HfS$_2$Se$_2$Sn (space group Pm) / MACE-MPA-0+D3(BJ) (machine-learned potential) / V/N: 24 Å^3/atom
GeO$_4$Si (space group P$\bar{4}$2$_1$m) / rigid-ion Morse (force field) / V/N: 9 Å^3/atom
Mg$_2$SSe (space group P$\bar{4}$m2) / PET-OMat-S+D3(BJ) (machine-learned potential) / V/N: 24 Å^3/atom
FeMo$_2$ (space group Fmmm) / EAM (force field) / V/N: 14 Å^3/atom
AlAs$_3$In$_4$PSb (space group P1) / PET-OMAD-S (machine-learned potential) / V/N: 28 Å^3/atom
Na2FeZnAs2 (space group P-4m2) / MACE-MPA-0 (machine-learned potential) (remark: not the ground state) / V/N: 19 Å^3/atom
TiMoN2 (space group P-3m1) / MACE-MPA-0 (machine-learned potential) / V/N: 10 Å^3/atom
rucklidgeite (PbBi2Te4) (space group R-3m) / r²SCAN+rVV10 / V/N: 35 Å^3/atom